## cubic Ti6IrBi (No. 200)
DFT (r2SCAN) results
volume: 16.9 Å³/atom

## LuYSi2O7 (C2)
DFT (r2SCAN) results
volume: 12.8 Å³/atom